InAs (F-43m) with Cl on 6.25% of the As sites (1.1×10²¹ cm⁻³), periodic array of neutral dopants, at the undoped r2SCAN+rVV10 lattice, lowest competing form, site symmetry 3m by r²SCAN (remark: not checked against measurements) => ΔE relative to the preferred form with site symmetry mm2 0.31 eV, ⟨d_NN⟩ around Cl 2.866 angstrom, shortest distance from Cl to an atom in its first coordination shell 2.739 angstrom, largest distance from Cl to a nearest neighbor 3.247 angstrom, displacement Δr of Cl relative to the host lattice site 1.19 angstrom
WS2 (2H polytype, P63/mmc) containing 7.7×10²⁰ Tc atoms per cm³ on 4.17% of its W lattice sites, bulk layered crystal, periodic array of neutral dopants, at the undoped r2SCAN+rVV10 lattice, a competing form, site symmetry -6m2 by r2SCAN+rVV10 (remark: not checked against measurements) => ΔE relative to the preferred form with site symmetry mm2 0.09 eV, ⟨d_NN⟩ around Tc 2.391 angstrom, displacement Δr of Tc relative to the host lattice site 0.00 angstrom, magnetic moment per dopant atom 0.62 Bohr magnetons